Simulation summary

r²SCAN gives TiTaWRu [P4mm] a D(E$_{F}$) with spin-orbit interaction of 0.54 per eV per atom and a SOC-corrected cohesive energy of 6.84 eV atom⁻¹.